Calculated properties

formula  space group  system  functional  remark  result
the gas-phase dissociative electron attachment e⁻ + Sn(SH)2 → Sn(SH) + SH⁻  -  -  B2GP-PLYP-D3(BJ)//ωB97X-D3(BJ)  not checked against measurements  thermochemical threshold E_th(0 K) 0.93 eV
reaction GeF(NH2)(g) + e⁻ → GeF⁻(g) + NH2(g)  -  -  PBE0-D3(BJ)//ωB97X-D3(BJ)  not checked against measurements  thermochemical threshold E_th(0 K) 2.75 eV
HF2⁻-induced splitting of Si(OSiH3)3-OH (SiO2 model cluster) at its Si–O bond under aqueous conditions  -  3 extra explicit H2O, [etchant] = 1 M, associative pathway  ωB97M-V/SMD//B3LYP-D4  this method missed its lab check; the change with temperature is unreliable  Gibbs free energy barrier at 80 °C (largest rise from the reactants or any preceding minimum) 58.7 kJ/mol; lg(k/s⁻¹) per bond from Eyring theory at 80 °C and c(etchant) = 1 mol/L 4.2
WSi2  I4/mmm  B migration by the interstitial mechanism, in the fastest direction, along [001]  PBEsol + harmonic transition-state theory on rescaled r2SCAN geometries and vibrations  not checked against measurements; most of the impurity would be trapped at vacancies, so a measured diffusivity would be lower  common logarithm of the diffusion constant in m² s⁻¹ at 100 °C -29.8; common logarithm of the diffusion constant in m² s⁻¹ at 400 °C -19.2; common logarithm of the diffusion constant in m² s⁻¹ at 800 °C -14.3; effective activation energy of diffusivity, −k_B d(ln D)/d(1/T), at 400 °C 1.76 eV; base-10 logarithm of the Arrhenius prefactor for diffusion in m²/s at 400 °C -6.0
the gas-phase dissociation WEtCl5⁻ → WEtCl4 + Cl⁻  -  -  ωB97M-V//ωB97X-D3(BJ)  not checked against measurements; far from the other functionals  ΔE_diss(0 K) 2.14 eV
gas-phase dissociative electron attachment e⁻ + SiMe2(NiPr2) → SiMe2 + NiPr2⁻  -  -  PBE0-D3(BJ)//ωB97X-D3(BJ)  not checked against measurements  thermochemical threshold E_th(0 K) 2.22 eV
NiAl intermetallic  Pm-3m  substitutional Sn on the Ni site  RPBE on r2SCAN geometries  not checked against measurements  solution energy of Sn relative to bulk Sn and bulk Ni 3.39 eV
Ir(111), with a quarter layer of O in fcc hollows (2×2), after adsorbing 7.9 Cl per nm²  -  reaction 1/2 Cl2(g) → Cl(surface), in-plane supercell area: 1.02 nm2  RPBE//r2SCAN+rVV10  r2SCAN+rVV10 missed its lab check  mean energy change of the reaction on going from zero to this coverage -0.57 eV; incremental reaction energy, averaged from 3.9 per nm² up to this coverage -0.10 eV
monoclinic HfO2  P21/c  interstitial Mo  DD-RSH-CAM  a lower state may be missing; a further charge may be stable; the carriers may be the host's own; a charge may not be stable; this method missed its lab check  highest stable defect charge state 6 e
gas-phase reaction Co(CO)2(NO)(thf) → Co(CO)(NO)(thf) + CO  -  thf: tetrahydrofuran  a collision-limit estimate on ωB97M(2)//PBE0-D3(BJ)  not checked against measurements; the functionals disagree widely  log10 k_∞ (s⁻¹), upper bound, 200 °C -0.5; log10 k_∞ (s⁻¹), upper bound, 300 °C 2.7; log10 k_∞ (s⁻¹), upper bound, 400 °C 5.0
SiH3 adsorbed on the (110) facet of Mo5Si3 with Si as the terminating layer  -  -  rev-vdW-DF2  -  shortest Si–Mo bond length between adsorbate and surface 2.48 Å; shortest H–Mo bond length between adsorbate and surface 1.85 Å; d_max(Si-H) within the adsorbate 1.63 Å
hafnium copper phosphide HfCu2P2  P-3m1  at the r2SCAN equilibrium geometry  r2SCAN + Boltzmann transport with a constant mean free path  not checked against measurements  orbital contribution to the transverse MR ratio (3-axis avg., B·λ = 100 T·nm) 2.6 %; orbital contribution to the transverse MR ratio (3-axis avg., B·λ = 1000 T·nm) 94 %; longitudinal orbital MR ratio [ρ(B) − ρ(0)]/ρ(0) at Bℓ = 100 T nm, three-axis mean 1.1 %; longitudinal orbital MR ratio [ρ(B) − ρ(0)]/ρ(0) at Bℓ = 1000 T nm, three-axis mean 28 %
the gas-phase dissociative ionization e⁻ + IrHF3 → IrF3⁺ + H + 2 e⁻  -  -  r2SCAN-D4//ωB97X-D3(BJ)  not checked against measurements; includes a large, rough spin-orbit shift; a ground state's spin is unsure  thermochemical threshold E_th(0 K) 13.18 eV
amorphous Si3N4 with 4.3 NH2 and 4.3 NH per 100 Å² of surface  -  reaction C5H9O2* + H2O → tBuCOOH + OH* at a full inhibitor layer of pivalic acid (bound by tBuCOOH + NH2* → C5H9O2* + NH3; 3.4 per nm²), 1.16 nm² slab cell, gas phase at 10 Pa  transition-state theory on rev-vdW-DF2//r2SCAN+rVV10  r2SCAN+rVV10 missed its lab check on layers' densities and losses; its edge-sharing tetrahedra may be unusually reactive; one patch of a glass that a learned potential made; the slab has a lower form  E_a for desorption of the gaseous product (Arrhenius, 250 °C) 0.79 eV; log10 of the first-order rate constant for desorption of the gaseous product in s⁻¹ at 250 °C 10.0
N_O in amorphous In-Ga-Zn-O (In:Ga:Zn = 1:4:1)  -  O site, originally CN = 3 with r(O–Ga) = 1.81, 1.91 Å and r(O–In) = 2.12 Å, E_C − E_F = 0, w.r.t. ½N2 and ½O2  HSE  a learned potential made the glass; not checked against measurements, and a related check on crystals missed; one site in one model  formation energy of the defect in the +1 charge state 5.59 eV; formation energy of the defect in the -1 charge state 3.46 eV
amorphous SiBCN with 8% H (modelled as Si28B24N54C8H10)  -  reaction Si-N + H2O → Si-OH + H-N of one molecule with one Si-N bond, at one 1.74 Å bond picked as typical, with the attacked Si bonded to 4 N, and the leaving N to 1 B and 2 Si at angles of 116° and 121° to the bond  r2SCAN on r2SCAN+rVV10 geometries  not checked against measurements; the glass is a bond-switching model; other bonds change too; this glass's gap and easiest reactions may be those of defects  pre-reaction complex (PRC) formation energy from the free gas molecule and the empty glass host 0.36 eV
amorphous oxide with a metal composition of In:Ga:Zn = 4:2:3  -  O atom (of a hydroxyl; neighbours Zn at 2.09 Å (which has 5 O), In at 2.18 Å (6 O), In at 2.34 Å (6 O); H at 0.994 Å; 0.99 Å from the defect) at interstitial H (charge +1; as a hydroxyl; nearest metals Zn at 2.3 Å, In at 2.6 Å, In at 2.6 Å, Zn at 2.6 Å and In at 3.0 Å)  r2SCAN ΔSCF  a learned potential made the glass; the structure isn't a minimum in HSE06; includes a lasting rearrangement of the glass; without the cell's charged background, about 0.2 eV higher per unit of positive charge  O 1s core-level shift (CLS) from the mean O binding energy in the pristine film 0.95 eV
amorphous In-Ga-Zn oxide (In:Ga:Zn = 1:2:1)  -  O atom (bonded to 1 In, 2 Ga and 1 Zn; 3.28 Å from the defect) at an O vacancy (charge 0; the missing O was bonded to 3 Ga; nearest metals Ga at 1.6 Å, Ga at 1.8 Å, Ga at 2.4 Å, Zn at 2.7 Å and Ga at 3.5 Å)  HSE06 on r2SCAN geometries  such values missed their lab check; a learned potential made the glass  oxygen-17 quadrupolar coupling C_Q 1.66 MHz
beta-Ga2O3  C2/m  substitutional W on the Ga site, charge +2, spin 1/2, on the Ga site with 6 O at a mean 2.00 Å, about Cs symmetry, nucleus: O with 2 Ga at 1.89 to 2.04 Å and 1 W at 1.93 Å, 1.93 Å from the atom with the most spin, mean of 2 alike  DD-PBE0 on HSE06 geometries  -  isotropic ¹⁷O HFCC 3.43 MHz; ¹⁷O anisotropic hfi parameter (A∥ − a)/2 -7.24 MHz; Voronoi spin population of the atom 0.050 electrons
GaAs(100)-(2×2), ending in As dimers with one H each  -  band of the bend of AsH bonded to As and two Ga (the lower in wavenumber of 2 such; 4 modes per cell), slab model with a cell area of 1.3 nm²  r2SCAN+rVV10  -  harmonic vibrational frequency (intensity-weighted average) 546 cm⁻¹; harmonic wavenumber after deuteration (H → D) 392 cm⁻¹
amorphous SiO2 with one OH group to six Si (modelled as Si36O75H6)  -  one Ar atom, at one cell's lowest site, centred 3.19 Å from the nearest atom of the undisturbed glass, closest contact Ar to O 3.23 Å  rev-vdW-DF2 on r2SCAN+rVV10 geometries  not checked against measurements; the glass is a bond-switching model  gas insertion energy E_ins (w.r.t. the free gas, negative for binding) -0.17 eV
zinc-blende AlSb  -  substitutional Cu on the Al site, charge state -2  GGA-PBEsol  its small supercell probably lowers the symmetry  distance between Cu and its 4 nearest Sb neighbours 2.52 Å; harmonic copper–antimony stretch constant for the 4 closest antimony atoms 4.2 eV/Å²
the aqueous cleavage of the Sc-O bond of Sc(OH)F(H2O)-OSc(OH)2(H2O) (a cluster model of Sc2O3) by HF2⁻  -  3 further explicit waters, etchant at 1 mol/L, a path on which the metal first binds the new group  LC-ωPBE-D3(BJ)/SMD//B3LYP-D4  this method missed its lab check; includes the metal's uptake of water; the metal may hold too few waters; forms with a further bridge, which can be much lower, were left out  ΔG_PC relative to isolated reactants (T = 25 °C) -94.7 kJ/mol
O⁻ formation from gaseous CrO2I2 by electron-induced ion-pair dissociation, leaving CrOI2⁺  -  -  ωB97M-V//ωB97X-D3(BJ)  not checked against measurements; unsure, as CCSD(T) disagrees; the double hybrid and the other functionals disagree; a ground state's spin is unsure; spin-contaminated  thermochemical threshold E_th(0 K) 11.63 eV